[r²SCAN] GaAs (#216), ordered alloy formed by replacing 1 out of every 8 As atoms with N, neutral Ga8As7N cell of symmetry F-43m (remark: good to about 1 Å³): volume change per N atom (from the pure host) = -26.0 Å³